With r²SCAN, we obtain for SnK₄Sb₂F₁₄ (P1̄, no. 2) an electron effective mass mn* (density of states) of 2.8 m_0, an effective density of states in the conduction band at 300 K of 1.2e+20 cm^-3, an energy offset of the second conduction band from the first of 0.77 eV, an effective mass (holes) of 18 m_0, a m*_DOS,h of 13 m_0 and a VB effective density of states at 300 K of 1.2e+21 cm^-3.

Calculations on PbRhLa (P6̄2m, no. 189) with r²SCAN yield a formation energy per atom of -0.77 eV per atom.

Calculations on the 99Ru Mössbauer spectrum of V3MoRu2 (Cmmm) with r²SCAN yield a ⟨δ⟩ relative to Ru metal of 0.08 mm/s.

With r²SCAN, we obtain for Zn₈Au₂Pd (Imm2, no. 44) a palladium 4d density of states at the Fermi energy per eV per palladium atom of 0.12, a gold 5d density of states at the Fermi energy per eV per gold atom of 0.055 and a zinc 3d density of states at the Fermi energy per eV per zinc atom of 0.005.

Calculations on Sc2RuZn3 (P63/mmc) with r²SCAN yield a number of 3d electrons per scandium atom in filled states of 2.0, an EF-referenced center of mass of the occupied Sc 3d partial DOS of -1.77 eV, a number of 4d electrons per ruthenium atom in filled states of 7.8, an EF-referenced center of mass of the occupied Ru 4d partial DOS of -2.01 eV, a number of 3d electrons per zinc atom in filled states of 9.9 and an EF-referenced center of mass of the occupied Zn 3d partial DOS of -7.36 eV.

With r²SCAN, we obtain for Al₂Co₃B₂ (Cmmm, no. 65) a formation energy per atom of -0.34 eV per atom.

Calculations on Ta3NbMoS10 (R3m) with r2SCAN+rVV10 yield an avg. Bader vol. (Ta) of 12.5 Å^3, an avg. Bader vol. (Nb) of 12.4 Å^3, an avg. Bader vol. (Mo) of 13.0 Å^3 and an avg. Bader vol. (S) of 22.6 Å^3.

Calculations on RaTlIO₆ (P312, no. 149) with r2SCAN shifted to the HSE06 gap yield a refractive index extrapolated to infinite wavelength of 1.87, a high-frequency dielectric constant of 3.49, a real part of the complex refractive index at 589 nm of 1.91, a long-wavelength Δn of 0.068, a refractive-index anisotropy at 589 nm of 0.076 and an Abbe number Vd of 27.